Computed values

compound; symmetry; case; theory; result
Al4 As3 B1 Sb2; R3m, rhombohedral; -; PET-OMat-S (machine-learned potential); bulk modulus 60 GPa
Al1 I6 Rh1; C2, monoclinic; -; r²SCAN+D3(BJ); volume 34 Å³/atom
Au1 Hf1 In1 Ir1; F-43m, cubic; -; GGA-PBEsol; lowest optical phonon at the zone centre (negative if imaginary) 58.35 cm⁻¹
Al6 As5 P1; P-4m2, tetragonal; external pressure of 4 GPa; r²SCAN; "lowest optical phonon at the zone centre (negative if imaginary) 68.70 cm⁻¹; mean lattice thermal conductivity at 300 K 60.90 W/(m K); lattice thermal conductivity across the c axis at 300 K 67.42 W/(m K); lattice thermal conductivity along the c axis at 300 K 47.85 W/(m K); mean lattice thermal conductivity at 300 K with a single isotope of each element 60.90 W/(m K)"